Within HSE06, CoTi3 (Immm, orthorhombic) (+1.5% shear deformation between [100] and [001]) is found to have a theoretical band gap of 0.00 eV. When unstrained CoTi3 (phase not stated) is measured, the band gap is 0 eV (a metal, no gap).